| crystal | symmetry | system | theory | remark | result |
|---|---|---|---|---|---|
| MoO2Cl2/Ag(111), clean surface | - | coverage 0.87 per nm², intact | r2SCAN+rVV10 | - | q_ads (Bader, net) -0.69 e; ΔΦ 0.79 eV |
| a-In-Zn-O (cation ratio In:Zn = 2:1) | - | O atom (bonded to 2 In and 2 Zn at 1.97 to 2.24 Å), defect-free, quenched sample 3 | LAK on r2SCAN geometries | such values missed their lab check; a learned potential made the glass; the sign means little, as η is near 1 | ¹⁷O NMR quadrupolar coupling parameter C_Q 1.75 MHz |
| Cl-terminated (-111) surface of monoclinic HfO2 with 9.2 Cl atoms per nm² | - | ligand transfer Cl* + Zn(CH3)2 → CH3* + ZnCl(CH3), which hands CH3 to a top Hf atom (originally bonded to 4 O and 3 Cl), 1.31 nm² cell | RPBE//r2SCAN+rVV10 | r2SCAN+rVV10 missed its lab check on barriers; includes the strain of a crowded layer; the product has a lower form | overall barrier including desorption (largest rise from any state to a later one) 1.69 eV |
| Rh(hfac)(CO)2 adsorbed on Rh(211) precovered with 5.6 Al per nm² | - | 1.78 nm² cell, hfac: hexafluoroacetylacetonate | rev-vdW-DF2 | this method missed its lab check on clean surfaces; it may split as it lands | Ead (negative = bound) -5.47 eV |
| monoclinic (P21/c) HfO2 with S on 1.56% of the anion sites | - | stress-free, Hf32O63S cell | HSE | not checked against measurements | shortest cell edge in the pseudocubic setting 5.133 Å; length of the middle pseudocubic axis 5.213 Å; length of the longest pseudocubic cell edge 5.274 Å |
| diamond cubic Si | Fd-3m | Au on Si's site next to Sb on Si's site, charge 0, spin 1, about C3v symmetry, nucleus: Si with 3 Si at 2.31 to 2.35 Å and 1 Au at 2.39 Å, 2.39 Å from the atom with the most spin, mean of 3 alike | HSE | the ground state is unsure | net spin within the atom's Voronoi cell 0.260 electrons; s contribution to the site's PAW-sphere spin magnetisation 0.012 electrons; p-projected spin magnetization within the atom's PAW sphere 0.095 electrons; Nd↑ − Nd↓ in the atom's PAW sphere 0.004 electrons |
| Pb2ZrTiO6 | R3m | Mo on Pb's site, on the 3a site with 9 O neighbours at a mean 2.77 Å | DD-RSH-CAM | this charge state isn't settled | nearest-neighbour Mo–O distance, charge state -3 2.11 Å; displacement of Mo from the lattice site in charge state -3 1.35 Å |
| reaction CuI* + Al* → AlI* + Cu* on Al-terminated θ-CuAl2(001) precovered with 15.7 Al per nm² | - | 1.46 nm² cell | optB88-vdW//rev-vdW-DF2 | the same calculation in rev-vdW-DF2 missed its lab check on clean surfaces' barriers; the surface itself rearranges; an adsorbed state may be short-lived; the barrier may be too low, as DFT didn't follow the whole path; DFT didn't follow the whole path | reverse Ea relative to isolated adsorbed products 0.57 eV |
| a-In–Ga–Zn–O with cation ratio In:Ga:Zn = 1:4:1 | - | Zn atom (bonded to 5 O; 3.92 Å from the defect) at an O vacancy holding one H (charge -1; as H on metal; the missing O was bonded to 3 Ga; nearest metals Ga at 1.6 Å, Ga at 1.7 Å, Ga at 2.1 Å, Ga at 3.4 Å and Ga at 3.5 Å) | LAK on r2SCAN geometries | such values missed their lab check; a learned potential made the glass; metals trap two of the electrons, and in HSE06 such forms are almost never as stable as charge +1 | ⁶⁷Zn quadrupole coupling constant (C_Q) 14.8 MHz |
| bare wurtzite ZnO(10-10) surface | - | surface Zn atom (bonded to 3 O, and to C of the adsorbate; 0.2 Å above the adsorbate-free surface's top heavy atom) beside the adsorbed product of the step ZnEt2 → ZnEt* + Et*, coverage 0.75 per nm² | r2SCAN ΔSCF on r2SCAN+rVV10 geometries | its lab check passed, but had no case like this; the product may have lower forms | Zn 2p3/2 binding energy shift relative to the substrate peak -0.15 eV; initial-state Zn 2p3/2 chemical shift referenced to the substrate signal 0.10 eV; final-state term of ΔEB(Zn 2p3/2) relative to the substrate peak -0.25 eV |
| MoSi2 | I4/mmm | P trapped at a vacancy of Mo | r2SCAN+rVV10 on rescaled r2SCAN geometries | not checked against measurements | log10 of the vacancy-to-host-atom ratio at which half of the phosphorus is trapped at 100 °C -54.0; log10 of the vacancy-to-host-atom ratio at which half of the phosphorus is trapped at 400 °C -30.3; log10 of the vacancy-to-host-atom ratio at which half of the phosphorus is trapped at 800 °C -19.3 |
| excess La atom in non-crystalline Na2Si2O5 | - | charge +3, mean over cells | PBEsol on r2SCAN geometries | not checked against measurements; a learned potential made the glass; a saddle is unconfirmed; a lower path may be missing | Em for migration 10 Å away from the lowest-energy site 3.14 eV |